Task: estimate the HSE12s result for neutral germanium on the ruthenium site (GeRu) in Ge₂Ru₂Yb (space group I4/mmm) (supercell of 25 atoms).
Answer: density of states within about 0.4 eV of the Fermi level 0.359 states/eV per atom

Q: What does SevenNet-0 (machine-learned potential) give for a neutral O vacancy in Sr3MgO (space group Pm-3m) (40-atom cell, from the pure elements)?
A: The defect formation energy is 5.65 eV.

Task: estimate the DFT (r2SCAN) result for Pd₅Zn₆(110) (space group C2/m) (t_film = 10.5 Å).
Answer: surface energy 1.31 J/m²

Q: What does WC give for Co₄MoNbTi₆ (space group I4/mmm) (remark: doubtful: it includes the strain energy of another functional's geometry)?
A: The energy of mixing from Ti3MoCo2 and Ti3NbCo2 in the P4/mmm structure is 11.82 meV/atom.

Q: What does MS1 give for TaW₂ (space group I4/mmm)?
A: The density of states within about 0.4 eV of the Fermi level is 0.412 states/eV per atom.

Task: estimate the DFT (r2SCAN) result for AlCu₂Ga₂NiSc₂Zr (space group Amm2) (remark: doubtful: the cell and its end members may not have kept one structure).
Answer: energy of mixing from Sc2ZrNiCu2Al3 and Sc2ZrNiCu2Ga3 in the Amm2 structure -0.803 meV/atom

Q: What does DFT (r2SCAN) give for an antimony dopant on a nickel site (SbNi) in nickel cobalt sulfide (NiCo₂S₄) (space group I4₁/amd) (site fraction 1/4)?
A: The substitution energy is 2.19 eV.

Task: estimate the DFT (PBEsol) result for an iron dopant on a nickel site (FeNi) in CaNi₂Zn₃ (space group P6/mmm) (site fraction 1/12) (remark: doubtful).
Answer: density of states within about 0.4 eV of the Fermi level 0.483 states/eV per atom